First-principles data

MACE-MPA-0 (machine-learned potential) predicts that InAlO3 (space group R32, #155) has a lowest optical phonon frequency at Γ (imaginary shown as negative) of 148.4 cm^-1.

PBEsol predicts that ZrTaC2 (space group P4/mmm, #123) (+2.25% shear strain between [001] and [110]) has a lowest optical phonon frequency at Γ (imaginary shown as negative) of 193.5 cm^-1.